{"compound": "CeNi5", "space_group": "P6/mmm", "method": "r²SCAN, from the Fermi surface", "average plasma frequency ω_p [eV]": 3.42}